Simulation summary

formula & method & remark & minimum thermal conductivity at 300 K (Cahill-Pohl model) [W/m-K] & Cahill–Pohl κ_min in the high-temperature limit [W/m-K] & speed of sound (longitudinal) [km s⁻¹] & shear-wave velocity VS [km s⁻¹] \\
\hline
glassy Y–Hf–O–N (21.8 at.% Y, 17.9 at.% Hf, 44 at.% O and 16.3 at.% N) & r2SCAN+rVV10 & a learned potential made the glass & 0.88 & 0.98 & 5.03 & 2.60 \\
glassy Ga–In–Zn–O (26.4 at.% Ga, 11 at.% In, 3.3 at.% Zn and 59.3 at.% O) & r2SCAN+rVV10 & a learned potential made the glass & 0.99 & 1.1 & 5.25 & 2.69 \\
glassy GeSbTe (atomic ratio Ge:Sb:Te = 9:29:62) & r2SCAN+rVV10 & a learned potential made the glass; its conductivities tend to be high & 0.23 & 0.23 & 2.17 & 1.16 \\
amorphous Zr49Si35Hf16 oxide & r2SCAN+rVV10 & a learned potential made the glass & 0.99 & 1.1 & 5.23 & 2.86 \\
glassy Si–Al–O–N (33.9 at.% Si, 4.2 at.% Al, 37.8 at.% O and 24.2 at.% N) & r2SCAN+rVV10 & a learned potential made the glass & 1.4 & 1.8 & 8.02 & 4.64 \\
amorphous Hf73Al27 oxynitride with 17% N & r2SCAN+rVV10 & a learned potential made the glass & 0.99 & 1.1 & 5.11 & 2.67 \\
glassy SiC:H (14 at.% Si, 58 at.% C and 28 at.% H, mass density 1.901 g cm⁻³) & r2SCAN+rVV10 & a learned potential made the glass & 1.6 & 2.3 & 8.87 & 5.12 \\
glassy Al–Si–O (26 at.% Al, 11.7 at.% Si and 62.3 at.% O) & r2SCAN+rVV10 & a learned potential made the glass & 1.3 & 1.6 & 7.09 & 3.96 \\
glassy Hf–Nb–O (22.2 at.% Hf, 9.5 at.% Nb and 68.3 at.% O) & r2SCAN+rVV10 & a learned potential made the glass & 0.92 & 1.0 & 4.88 & 2.53 \\
glassy Zr–Ta–Al–Hf–O (10.6 at.% Zr, 9 at.% Ta, 8.7 at.% Al, 5 at.% Hf and 66.7 at.% O) & r2SCAN+rVV10 & a learned potential made the glass & 0.98 & 1.1 & 5.08 & 2.74 \\
glassy Sn–In–Ga–Si–O (10.6 at.% Sn, 10.3 at.% In, 9.5 at.% Ga, 6.2 at.% Si and 63.4 at.% O) & r2SCAN+rVV10 & a learned potential made the glass & 0.92 & 1.0 & 4.95 & 2.58 \\
glassy SnTe (atomic ratio Sn:Te = 15:85) & r2SCAN+rVV10 & a learned potential made the glass; its conductivities tend to be high & 0.24 & 0.24 & 2.27 & 1.19 \\
amorphous In47Ga30Sn23 oxide & r2SCAN+rVV10 & a learned potential made the glass & 0.96 & 1.1 & 5.20 & 2.67 \\
amorphous Ta55Hf45 oxide & r2SCAN+rVV10 & a learned potential made the glass & 0.81 & 0.88 & 4.26 & 2.28 \\
amorphous C78H16Si6 at 2.163 g/cm³ & r2SCAN+rVV10 & a learned potential made the glass & 1.8 & 3.1 & 10.7 & 6.30 \\
glassy Zr–Hf–La–Ti–O (12.2 at.% Zr, 8.7 at.% Hf, 8.7 at.% La, 5.2 at.% Ti and 65.2 at.% O) & r2SCAN+rVV10 & a learned potential made the glass & 0.90 & 1.0 & 4.96 & 2.57 \\
glassy SiN0.163 (mass density 2.344 g cm⁻³) & r2SCAN+rVV10 & a learned potential made the glass & 1.1 & 1.4 & 7.90 & 4.59 \\
amorphous Sn71In20Ga9 oxide & r2SCAN+rVV10 & a learned potential made the glass & 0.97 & 1.1 & 5.31 & 2.71 \\
amorphous Ge18Sb6Se76 & r2SCAN+rVV10 & a learned potential made the glass; its conductivities tend to be high & 0.25 & 0.25 & 2.11 & 1.14 \\
glassy In–Si–Mg–O (33.9 at.% In, 3.2 at.% Si, 2.8 at.% Mg and 60.1 at.% O) & r2SCAN+rVV10 & a learned potential made the glass & 0.90 & 1.0 & 5.01 & 2.56 \\
glassy Al–Sn–In–Ga–O (12.8 at.% Al, 12 at.% Sn, 7.5 at.% In, 5.3 at.% Ga and 62.4 at.% O) & r2SCAN+rVV10 & a learned potential made the glass & 1.1 & 1.2 & 5.71 & 2.99 \\
glassy Si–Al–O–N (24 at.% Si, 16.7 at.% Al, 31.4 at.% O and 27.8 at.% N) & r2SCAN+rVV10 & a learned potential made the glass & 1.5 & 2.0 & 8.65 & 4.90 \\
glassy Si–Na–O (26.3 at.% Si, 14.1 at.% Na and 59.6 at.% O) & r2SCAN+rVV10 & a learned potential made the glass & 0.93 & 1.0 & 5.06 & 2.98 \\
glassy Si–Ge–Zr–O (19.3 at.% Si, 10 at.% Ge, 4 at.% Zr and 66.7 at.% O) & r2SCAN+rVV10 & a learned potential made the glass; the cells have voids & 0.85 & 0.94 & 4.78 & 2.77 \\
glassy Hf–Ba–O (20.6 at.% Hf, 19 at.% Ba and 60.3 at.% O) & r2SCAN+rVV10 & a learned potential made the glass & 0.59 & 0.62 & 3.66 & 1.91 \\
amorphous Ge44As20Te36 & r2SCAN+rVV10 & a learned potential made the glass; its conductivities tend to be high & 0.33 & 0.34 & 2.73 & 1.51 \\
glassy Zr–Ti–Hf–O (17 at.% Zr, 13 at.% Ti, 3.3 at.% Hf and 66.7 at.% O) & r2SCAN+rVV10 & a learned potential made the glass & 1.1 & 1.3 & 6.07 & 3.19 \\
amorphous In63Ga29Sn8 oxide & r2SCAN+rVV10 & a learned potential made the glass & 0.93 & 1.0 & 5.10 & 2.57 \\
glassy Al–Mg–B–O–N (29.2 at.% Al, 9.9 at.% Mg, 3.9 at.% B, 51.9 at.% O and 5.1 at.% N) & r2SCAN+rVV10 & a learned potential made the glass & 1.4 & 1.8 & 7.79 & 4.26 \\
glassy Si:H (66 at.% Si and 34 at.% H, mass density 2.218 g cm⁻³) & r2SCAN+rVV10 & a learned potential made the glass & 1.2 & 1.5 & 7.24 & 4.05 \\
glassy Al–Mg–Ge–Si–O (24.2 at.% Al, 6.7 at.% Mg, 5.5 at.% Ge, 3.2 at.% Si and 60.4 at.% O) & r2SCAN+rVV10 & a learned potential made the glass & 1.3 & 1.6 & 7.13 & 3.87 \\
amorphous Si69P17Ca14 oxide & r2SCAN+rVV10 & a learned potential made the glass & 1.0 & 1.2 & 5.51 & 3.29 \\